1. Bi5SbS4Te5 (space group Cm): r2SCAN calculated band-gap energy 0.9 eV
2. Ac4Cu4O4SeS3 (space group I4mm): HSE06 formation enthalpy -2.2 eV per atom
3. Ir3Si (space group I4/mcm), (101) surface, 8.7 Å film: vdW-DF2 (remark: doubtful: it includes the strain energy of another functional's geometry) specific surface energy 1.7 J/m2
4. CuSbTe (space group P213), Cl-for-Te substitution, 1-in-8 replacement: PBEsol+D3 electronic DOS in a window of about ±0.4 eV centered on the Fermi energy 0.508 states/eV per atom
5. Mo2Ru3Si3Ge2 (space group P2/m), neutral Mo vacancy, 30-atom cell: r2SCAN average outward relaxation of the first-neighbor shell around the defect 0.003 angstrom, maximum host-atom displacement Δr_max 0.214 angstrom
6. Y5InTe4, film, in (001) orientation,, around 9 Å in thickness, indices relative to the ordered structure's axes: r2SCAN calculated band-gap energy 0.0 eV
7. Cs2RbTcO4 (space group I-42m): PBEsol formation enthalpy -1.6 eV per atom
8. CoSn4 (space group P4/nbm), (100) face, 6.2 Å thick: r2SCAN electronic DOS in a window of about ±0.2 eV centered on the Fermi energy 0.238 states/eV per atom, spin polarization ratio near the Fermi energy 7.73 %, maximum spin magnetic moment on a single atom 1.065 μ_B
9. KHI2 (space group I4/mcm): PBEsol elastic stiffness coefficient c13 5.91 GPa, elastic stiffness coefficient c33 13.20 GPa, elastic stiffness coefficient c44 3.94 GPa, VRH Poisson's ratio 0.277, polycrystalline longitudinal sound velocity 2.272 km s⁻¹, polycrystalline transverse sound velocity 1.261 km s⁻¹
10. Ge3SiC4 (space group P-6m2), neutral Ge vacancy (site 2 of 2), 32-atom cell, from the pure elements: r²SCAN+rVV10 defect formation energy 5.0 eV
11. LaRuCoB2 (space group I-4m2): AM05 electronic DOS in a window of about ±0.4 eV centered on the Fermi energy 0.479 states/eV per atom
12. Co2NiCuAl4 (space group Pmm2), Ru-for-Co substitution (site 1 of 2), 1-in-8 replacement: r2SCAN lattice constant a 2.847 angstrom, b-axis lattice constant 4.078 angstrom, cell parameter along the c axis 8.203 angstrom, doped-site bond distance d_avg, averaged over the 8 nearest neighbours 2.520 angstrom, ΔV/V (per-atom volumes) 1.218 %
13. TlSe-type In0.5Ga0.5Te, Co-for-Ga substitution, 1-in-8 replacement: optB88-vdW (remark: doubtful: the moment doesn't fit the electron count, so bands are partly filled on this k-mesh) calculated energy separation between the highest filled and lowest empty states 0.000 eV
14. CdSnZnO3 (space group P21/m): PBEsol Debye temperature (elastic) 279.3 K
15. Ba2H2BrCl3 (space group Pm): PBEsol total (electronic + ionic) dielectric constant 9
16. InSb3S2Te4 (space group P1): r²SCAN+D3(BJ) formation enthalpy -0.2 eV per atom